Simulation summary

compound & space group & system & theory & result \\
\hline
RbInSn$_3$Ge$_2$ & Cmc2$_1$ & temperature: 300, bands: hse06 & Boltzmann transport with scattering in proportion to the density of states (r2SCAN's bands fitted to HSE06's, with spin-orbit coupling) & Seebeck coefficient α (no doping, 300 K, 1/τ ∝ DOS) -165 μV K⁻¹ \\
BaAg$_2$GeTe$_4$ & I222 & - & Boltzmann transport with scattering in proportion to the density of states (r2SCAN's bands fitted to HSE06's, with spin-orbit coupling) & Seebeck coefficient α (no doping, 300 K, 1/τ ∝ DOS) 124 μV K⁻¹; Seebeck coefficient α with DOS-proportional scattering at an n-type carrier density of 10²⁰ cm⁻³ and 300 K -81 μV K⁻¹; p-type Seebeck coefficient S (10²⁰ cm⁻³, 300 K, DOS-proportional scattering) 45 μV K⁻¹ \\
La2BiO2 & Ibam & temperature: 300, bands: hse06 & Boltzmann transport with scattering in proportion to the density of states (r2SCAN's bands fitted to HSE06's, with spin-orbit coupling) & Seebeck coefficient α (no doping, 300 K, 1/τ ∝ DOS) -43 μV K⁻¹ \\
ordered Hg$_{0.5}$Cd$_{0.5}$Te & R3m & temperature: 300 & scattering in proportion to the density of states in r2SCAN with spin-orbit coupling & Seebeck coefficient α (no doping, 300 K, 1/τ ∝ DOS) -41 μV K⁻¹ \\
wurtzite mercury telluride & P6$_3$mc & - & Boltzmann transport with scattering in proportion to the density of states (r2SCAN's bands fitted to HSE06's, with spin-orbit coupling) & Seebeck coefficient α (no doping, 300 K, 1/τ ∝ DOS) -88 μV K⁻¹; p-type Seebeck coefficient S (10²⁰ cm⁻³, 300 K, DOS-proportional scattering) 46 μV K⁻¹ \\